Relaxed structures from a DFT study of CH3 adsorbed on Mo(321) precovered with 7.2 CH3 per nm²

They can include metastable forms and reference structures, such as a clean host or a free molecule. Learned potentials proposed many of the starting structures, and made any amorphous part.

A slab (C9H27Mo66), relaxed in rev-vdW-DF2 with the first 30 atoms held:
102
Lattice="9.9571 0 0 -1.9914 11.1768 0 0 0 25" pbc="T T F"
Mo 0 0 6
Mo 7.966 1.863 6
Mo 5.974 3.726 6
Mo 3.983 5.588 6
Mo 1.991 7.451 6
Mo 0 9.314 6
Mo 2.987 0.532 6.841
Mo 0.996 2.395 6.841
Mo 8.961 4.258 6.841
Mo 6.97 6.121 6.841
Mo 4.978 7.983 6.841
Mo 2.987 9.846 6.841
Mo 5.974 1.065 7.683
Mo 3.983 2.927 7.683
Mo 1.991 4.79 7.683
Mo 0 6.653 7.683
Mo 7.966 8.516 7.683
Mo 5.974 10.379 7.683
Mo 8.961 1.597 8.525
Mo 6.97 3.46 8.525
Mo 4.978 5.322 8.525
Mo 2.987 7.185 8.525
Mo 0.996 9.048 8.525
Mo -0.996 10.911 8.525
Mo 3.983 0.266 9.366
Mo 1.991 2.129 9.366
Mo 0 3.992 9.366
Mo 7.966 5.854 9.366
Mo 5.974 7.717 9.366
Mo 3.983 9.58 9.366
Mo 6.978 0.811 10.231
Mo 5.003 2.662 10.216
Mo 2.995 4.536 10.231
Mo 1.02 6.388 10.216
Mo -0.988 8.262 10.231
Mo 6.995 10.114 10.216
Mo 0.041 1.305 11.06
Mo 7.997 3.181 11.062
Mo 6.015 5.031 11.06
Mo 4.014 6.907 11.062
Mo 2.032 8.756 11.06
Mo 0.031 10.632 11.062
Mo 4.985 0.016 11.868
Mo 3 1.863 11.888
Mo 1.003 3.742 11.868
Mo -0.982 5.588 11.888
Mo 6.977 7.467 11.868
Mo 4.992 9.314 11.888
Mo 7.962 0.464 12.716
Mo 3.979 4.189 12.715
Mo -0.004 7.915 12.715
Mo 5.95 2.344 12.841
Mo 1.967 6.069 12.841
Mo 7.941 9.795 12.841
Mo 1.007 1.162 13.484
Mo 8.935 2.905 13.451
Mo 6.981 4.888 13.484
Mo 4.952 6.631 13.451
Mo 2.998 8.613 13.484
Mo 0.969 10.357 13.451
Mo 3.92 1.595 14.348
Mo -0.063 5.321 14.348
Mo 5.912 9.046 14.348
Mo 1.9 3.408 14.359
Mo 7.874 7.134 14.358
Mo 3.891 10.86 14.358
C 7.135 3.156 14.954
C 3.152 6.881 14.954
C -0.832 10.608 14.954
H 6.333 2.382 15.079
H 2.351 6.107 15.079
H -1.633 9.833 15.079
H 8.041 2.678 15.427
H 4.058 6.404 15.428
H 0.075 10.131 15.427
H 0.869 0.276 15.63
H 6.844 4.001 15.63
H 2.86 7.727 15.629
H 7.306 0.517 15.982
C 3.54 3.154 16.023
H 3.325 4.245 15.982
C -0.442 6.879 16.022
H -0.659 7.97 15.981
C 5.531 10.604 16.022
H 4.645 3.136 16.081
H 0.662 6.863 16.081
H 6.636 10.587 16.081
C 4.622 0.335 16.206
C 0.639 4.06 16.206
C 6.614 7.785 16.205
H 3.536 0.474 16.393
H 0.789 2.976 16.409
H -0.447 4.2 16.393
H 6.764 6.701 16.409
H 5.528 7.925 16.393
H 2.782 10.428 16.409
H 5.164 0.91 16.974
H 3.142 2.771 16.975
H 1.181 4.634 16.974
H -0.84 6.496 16.975
H 7.156 8.36 16.974
H 5.133 10.22 16.975

A slab (C9H27Mo66), relaxed in rev-vdW-DF2 with the first 30 atoms held:
102
Lattice="9.9571 0 0 -1.9914 11.1768 0 0 0 25" pbc="T T F"
Mo 0 0 6
Mo 7.966 1.863 6
Mo 5.974 3.726 6
Mo 3.983 5.588 6
Mo 1.991 7.451 6
Mo 0 9.314 6
Mo 2.987 0.532 6.841
Mo 0.996 2.395 6.841
Mo 8.961 4.258 6.841
Mo 6.97 6.121 6.841
Mo 4.978 7.983 6.841
Mo 2.987 9.846 6.841
Mo 5.974 1.065 7.683
Mo 3.983 2.927 7.683
Mo 1.991 4.79 7.683
Mo 0 6.653 7.683
Mo 7.966 8.516 7.683
Mo 5.974 10.379 7.683
Mo 8.961 1.597 8.525
Mo 6.97 3.46 8.525
Mo 4.978 5.322 8.525
Mo 2.987 7.185 8.525
Mo 0.996 9.048 8.525
Mo -0.996 10.911 8.525
Mo 3.983 0.266 9.366
Mo 1.991 2.129 9.366
Mo 0 3.992 9.366
Mo 7.966 5.854 9.366
Mo 5.974 7.717 9.366
Mo 3.983 9.58 9.366
Mo 6.978 0.811 10.231
Mo 5.003 2.663 10.216
Mo 2.995 4.537 10.231
Mo 1.02 6.388 10.217
Mo -0.988 8.262 10.231
Mo 6.994 10.114 10.217
Mo 0.04 1.305 11.06
Mo 7.996 3.181 11.062
Mo 6.014 5.031 11.06
Mo 4.013 6.907 11.062
Mo 2.031 8.757 11.06
Mo 0.03 10.632 11.062
Mo 4.983 0.016 11.868
Mo 2.998 1.863 11.888
Mo 1.001 3.742 11.868
Mo -0.985 5.589 11.889
Mo 6.975 7.468 11.868
Mo 4.99 9.314 11.888
Mo 7.96 0.463 12.716
Mo 3.977 4.189 12.716
Mo -0.006 7.915 12.715
Mo 5.948 2.344 12.839
Mo 1.965 6.069 12.84
Mo 7.939 9.794 12.84
Mo 1.005 1.162 13.484
Mo 8.933 2.905 13.45
Mo 6.979 4.888 13.484
Mo 4.95 6.632 13.451
Mo 2.996 8.613 13.485
Mo 0.966 10.357 13.451
Mo 3.918 1.594 14.347
Mo -0.065 5.32 14.348
Mo 5.909 9.046 14.348
Mo 1.897 3.409 14.359
Mo 7.872 7.135 14.36
Mo 3.888 10.86 14.358
C 7.133 3.157 14.956
C 3.152 6.883 14.957
C -0.834 10.61 14.957
H 6.332 2.383 15.084
H 2.352 6.109 15.086
H -1.636 9.838 15.086
H 8.04 2.682 15.429
H 4.06 6.409 15.43
H 0.072 10.135 15.433
H 0.868 0.282 15.628
H 6.842 4.005 15.628
H 2.862 7.731 15.63
H 7.3 0.516 15.984
C 3.532 3.151 16.024
H 3.323 4.244 15.984
C -0.448 6.878 16.023
H -0.656 7.971 15.984
C 5.522 10.601 16.024
H 4.637 3.127 16.084
H 0.657 6.853 16.082
H 6.627 10.583 16.086
C 4.617 0.331 16.206
C 0.633 4.056 16.206
C 6.611 7.785 16.206
H 3.531 0.475 16.39
H 0.786 2.972 16.409
H -0.452 4.195 16.394
H 6.76 6.701 16.413
H 5.526 7.928 16.393
H 2.774 10.424 16.411
H 5.159 0.905 16.974
H 3.13 2.769 16.976
H 1.176 4.629 16.975
H -0.849 6.496 16.976
H 7.154 8.359 16.974
H 5.12 10.219 16.976

A slab (C9H27Mo66), relaxed in rev-vdW-DF2 with the first 30 atoms held:
102
Lattice="9.9571 0 0 -1.9914 11.1768 0 0 0 25" pbc="T T F"
Mo 0 0 6
Mo 7.966 1.863 6
Mo 5.974 3.726 6
Mo 3.983 5.588 6
Mo 1.991 7.451 6
Mo 0 9.314 6
Mo 2.987 0.532 6.841
Mo 0.996 2.395 6.841
Mo 8.961 4.258 6.841
Mo 6.97 6.121 6.841
Mo 4.978 7.983 6.841
Mo 2.987 9.846 6.841
Mo 5.974 1.065 7.683
Mo 3.983 2.927 7.683
Mo 1.991 4.79 7.683
Mo 0 6.653 7.683
Mo 7.966 8.516 7.683
Mo 5.974 10.379 7.683
Mo 8.961 1.597 8.525
Mo 6.97 3.46 8.525
Mo 4.978 5.322 8.525
Mo 2.987 7.185 8.525
Mo 0.996 9.048 8.525
Mo -0.996 10.911 8.525
Mo 3.983 0.266 9.366
Mo 1.991 2.129 9.366
Mo 0 3.992 9.366
Mo 7.966 5.854 9.366
Mo 5.974 7.717 9.366
Mo 3.983 9.58 9.366
Mo 6.987 0.812 10.236
Mo 5.006 2.663 10.216
Mo 2.997 4.531 10.228
Mo 1.018 6.39 10.213
Mo -0.991 8.265 10.224
Mo 6.985 10.128 10.227
Mo 0.033 1.306 11.074
Mo 7.997 3.176 11.069
Mo 6.013 5.031 11.059
Mo 4.014 6.901 11.056
Mo 2.031 8.754 11.055
Mo 0.035 10.634 11.058
Mo 5.003 0.011 11.879
Mo 2.995 1.866 11.886
Mo 1.009 3.745 11.864
Mo -0.987 5.595 11.886
Mo 6.975 7.468 11.864
Mo 4.988 9.31 11.876
Mo 3.978 4.191 12.72
Mo -0.002 7.91 12.71
Mo 7.981 0.449 12.821
Mo 5.95 2.356 12.839
Mo 1.963 6.065 12.838
Mo 7.986 9.775 12.815
Mo 8.954 2.954 13.446
Mo 1.032 1.171 13.478
Mo 6.973 4.894 13.487
Mo 4.949 6.614 13.454
Mo 2.986 8.585 13.48
Mo 0.961 10.352 13.453
Mo -0.055 5.332 14.347
Mo 5.922 9.012 14.302
Mo 3.843 10.83 14.3
Mo 3.931 1.588 14.354
Mo 1.911 3.413 14.362
Mo 7.864 7.15 14.366
H 8.571 0.716 14.943
C -0.816 10.6 14.949
C 7.131 3.184 14.96
C 3.153 6.871 14.972
H 6.367 2.376 15.089
H 2.366 6.092 15.123
H -1.622 9.835 15.081
H 8.057 2.768 15.444
H 4.077 6.413 15.432
H 0.087 10.129 15.433
C 5.838 11.147 15.379
H 0.894 0.283 15.61
H 6.803 4.023 15.625
H 2.871 7.725 15.64
H 6.506 10.424 15.911
C 3.542 3.138 16.031
H 3.285 4.222 16.002
C -0.474 6.881 16.033
H -0.642 7.979 15.999
H 4.646 3.167 16.085
H 0.63 6.819 16.103
C 4.716 0.397 16.206
H 7.33 0.517 16.2
C 0.642 4.066 16.209
C 6.612 7.864 16.216
H 0.786 2.98 16.406
H -0.443 4.213 16.396
H 5.535 8.129 16.372
H 3.096 10.524 16.365
H 3.663 0.338 16.539
H 6.647 6.79 16.493
H 5.26 1.042 16.917
H 3.158 2.735 16.982
H 1.186 4.632 16.981
H -0.895 6.503 16.979
H 7.192 8.433 16.962

A slab (C9H27Mo66), relaxed in rev-vdW-DF2 with the first 30 atoms held:
102
Lattice="9.9571 0 0 -1.9914 11.1768 0 0 0 25" pbc="T T F"
Mo 0 0 6
Mo 7.966 1.863 6
Mo 5.974 3.726 6
Mo 3.983 5.588 6
Mo 1.991 7.451 6
Mo 0 9.314 6
Mo 2.987 0.532 6.841
Mo 0.996 2.395 6.841
Mo 8.961 4.258 6.841
Mo 6.97 6.121 6.841
Mo 4.978 7.983 6.841
Mo 2.987 9.846 6.841
Mo 5.974 1.065 7.683
Mo 3.983 2.927 7.683
Mo 1.991 4.79 7.683
Mo 0 6.653 7.683
Mo 7.966 8.516 7.683
Mo 5.974 10.379 7.683
Mo 8.961 1.597 8.525
Mo 6.97 3.46 8.525
Mo 4.978 5.322 8.525
Mo 2.987 7.185 8.525
Mo 0.996 9.048 8.525
Mo -0.996 10.911 8.525
Mo 3.983 0.266 9.366
Mo 1.991 2.129 9.366
Mo 0 3.992 9.366
Mo 7.966 5.854 9.366
Mo 5.974 7.717 9.366
Mo 3.983 9.58 9.366
Mo 6.998 0.794 10.202
Mo 4.987 2.666 10.211
Mo 2.993 4.533 10.213
Mo 1.004 6.406 10.228
Mo -0.98 8.264 10.242
Mo 6.992 10.094 10.219
Mo 4.022 6.913 11.044
Mo 0.031 1.308 11.054
Mo 7.981 3.191 11.054
Mo 5.998 5.056 11.068
Mo 2.033 8.771 11.062
Mo 0.047 10.625 11.078
Mo 4.996 0.004 11.887
Mo 2.987 1.88 11.855
Mo 0.983 3.727 11.877
Mo -0.981 5.577 11.856
Mo 7.001 7.44 11.93
Mo 5.027 9.316 11.901
Mo 7.925 0.513 12.74
Mo 5.955 2.373 12.697
Mo 3.937 4.215 12.726
Mo 2.005 6.076 12.721
Mo 0.028 7.934 12.844
Mo 8.001 9.861 12.848
Mo 0.966 1.11 13.457
Mo 8.929 2.953 13.473
Mo 4.964 6.717 13.496
Mo 3.006 8.499 13.454
Mo 1.101 10.483 13.475
Mo 6.889 4.813 13.625
Mo 3.937 1.607 14.342
Mo 1.971 3.468 14.321
Mo -0.1 5.232 14.29
Mo 7.892 7.122 14.28
Mo 4.008 10.984 14.329
Mo 5.937 9.111 14.388
C 1.182 8.754 14.935
H 0.337 8.003 15.031
C -1.878 10.663 15.02
H 0.338 0.569 15.325
C 5.358 5.296 15.35
H 4.56 6.107 15.443
H 2.055 8.223 15.412
C 8.267 3.74 15.512
H 4.794 4.371 15.541
H 7.07 10.631 15.52
H 0.925 9.591 15.631
H -1.198 10.056 15.631
H 8.531 2.688 15.782
H 7.221 3.871 15.838
H 6.69 1.25 15.961
C 5.58 1.376 15.979
H 5.469 2.478 15.967
C 1.446 4.998 16.02
H 1.017 6.038 16.04
H 2.53 5.186 16.125
C 2.698 2.233 16.19
H 8.865 4.388 16.195
H 6.002 5.507 16.217
C 4.63 9.698 16.22
H 1.604 2.361 16.349
C 7.365 7.944 16.26
H 3.555 9.992 16.288
H 2.853 1.156 16.42
H 8.432 8.131 16.511
H 4.601 8.625 16.484
H 6.83 8.806 16.69
H 7.034 7.061 16.834
H 5.205 0.999 16.943
H 1.087 4.492 16.931
H 3.222 2.831 16.953
H 5.149 10.254 17.019

A slab (C8H24Mo66), relaxed in rev-vdW-DF2 with the first 30 atoms held:
98
Lattice="9.9571 0 0 -1.9914 11.1768 0 0 0 25" pbc="T T F"
Mo 0 0 6
Mo 7.966 1.863 6
Mo 5.974 3.726 6
Mo 3.983 5.588 6
Mo 1.991 7.451 6
Mo 0 9.314 6
Mo 2.987 0.532 6.841
Mo 0.996 2.395 6.841
Mo 8.961 4.258 6.841
Mo 6.97 6.121 6.841
Mo 4.978 7.983 6.841
Mo 2.987 9.846 6.841
Mo 5.974 1.065 7.683
Mo 3.983 2.927 7.683
Mo 1.991 4.79 7.683
Mo 0 6.653 7.683
Mo 7.966 8.516 7.683
Mo 5.974 10.379 7.683
Mo 8.961 1.597 8.525
Mo 6.97 3.46 8.525
Mo 4.978 5.322 8.525
Mo 2.987 7.185 8.525
Mo 0.996 9.048 8.525
Mo -0.996 10.911 8.525
Mo 3.983 0.266 9.366
Mo 1.991 2.129 9.366
Mo 0 3.992 9.366
Mo 7.966 5.854 9.366
Mo 5.974 7.717 9.366
Mo 3.983 9.58 9.366
Mo 6.977 0.812 10.23
Mo 5.004 2.667 10.213
Mo 2.994 4.542 10.226
Mo 1.018 6.386 10.215
Mo -0.988 8.262 10.232
Mo 6.993 10.112 10.218
Mo 0.035 1.304 11.063
Mo 8.004 3.185 11.068
Mo 6.014 5.034 11.061
Mo 4.016 6.904 11.065
Mo 2.033 8.757 11.063
Mo 0.029 10.627 11.057
Mo 4.99 0.021 11.864
Mo 3.002 1.855 11.851
Mo 1.018 3.737 11.891
Mo -0.98 5.591 11.892
Mo 6.98 7.469 11.871
Mo 4.994 9.314 11.894
Mo 7.961 0.467 12.722
Mo 3.98 4.176 12.731
Mo 0 7.917 12.723
Mo 5.967 2.355 12.835
Mo 1.976 6.091 12.845
Mo 7.944 9.793 12.848
Mo 1.003 1.153 13.48
Mo 8.921 2.908 13.474
Mo 6.984 4.893 13.482
Mo 4.95 6.634 13.457
Mo 3.002 8.621 13.492
Mo 0.971 10.356 13.454
Mo 3.942 1.552 14.287
Mo 1.941 3.39 14.266
Mo 5.914 9.052 14.35
Mo -0.052 5.316 14.353
Mo 7.88 7.134 14.362
Mo 3.91 10.873 14.363
C 3.147 6.879 14.947
C 7.111 3.189 14.983
C -0.831 10.616 14.969
H 6.294 2.438 15.12
H 2.344 6.111 15.077
H -1.615 9.829 15.107
H 4.043 6.391 15.428
H 0.091 10.162 15.438
H 8.018 2.712 15.456
H 0.862 0.286 15.637
H 6.835 4.046 15.646
H 2.86 7.735 15.614
H 7.368 0.529 16.005
C -0.441 6.851 16.032
H -0.736 7.926 16.004
C 5.512 10.604 16.038
H 0.66 6.92 16.098
H 6.613 10.507 16.109
C 4.676 0.566 16.218
C 0.928 4.174 16.177
C 6.602 7.769 16.204
H 3.605 0.864 16.388
H 1.327 3.134 16.355
H 6.739 6.684 16.408
H 5.515 7.92 16.378
H -0.095 4.115 16.591
H 2.722 10.712 16.616
H 1.519 4.845 16.822
H 5.283 1.216 16.87
H -0.821 6.436 16.98
H 7.139 8.336 16.981
H 5.081 10.232 16.982
